Calculated properties

When PdPtZn3Sn2 (space group P6_3/mmc) is calculated with DFT-r2SCAN, the CIE L* is 82, the color coordinate a* is 3, the CIELAB b* is 0.00 and the chroma in the CIE L*a*b* colour space is 3.
When BaNiSi (space group P4/nmm) is calculated with r²SCAN+rVV10, the CIE L* is 71, the color coordinate a* is -1, the CIELAB b* is 8 and the chroma in the CIE L*a*b* colour space is 8.
We ran DFT-r2SCAN on YSc5Al6 (space group Immm) and found that its CIE L* is 82, its color coordinate a* is -1, its CIELAB b* is 4 and its chroma in the CIE L*a*b* colour space is 4.
When BaAg7Al5 (space group Imm2) is calculated with DFT-r2SCAN, the CIE L* is 85, the color coordinate a* is -1, the CIELAB b* is 2 and the chroma in the CIE L*a*b* colour space is 2.
When CaLa3Bi4 (space group Pm-3m) is calculated with r²SCAN+rVV10, the CIE L* is 64, the color coordinate a* is 2, the CIELAB b* is -6 and the chroma in the CIE L*a*b* colour space is 6.
We ran DFT-r2SCAN on La2Cu2Ag3 (space group C2/m) and found that its CIE L* is 80, its color coordinate a* is -2, its CIELAB b* is 7 and its chroma in the CIE L*a*b* colour space is 7.
When Ba2Pd4InGa3 (space group P-4m2) is calculated with DFT-r2SCAN, the CIE L* is 85, the color coordinate a* is -5, the CIELAB b* is 15 and the chroma in the CIE L*a*b* colour space is 16.
When CaMgCu2Ga2 (space group P-3m1) is calculated with DFT-r2SCAN, the CIE L* is 78, the color coordinate a* is 16, the CIELAB b* is -3 and the chroma in the CIE L*a*b* colour space is 16.